Computed values

At the HISS level, Zn substituting for Ga near the interface of Al$_2$O$_3$ on GaN(0001) (3.4 Å into the GaN from its (0001) gallium-face interface with Al$_2$O$_3$ (interface 1)) (remark: one site in one model; shallow levels aren't counted) shows a most stable defect charge state with the Fermi energy at the valence-band maximum of GaN of 0.00 e and a favored charge state under n-type-limit conditions, E$_F$ = E$_C$ of GaN of -1 e.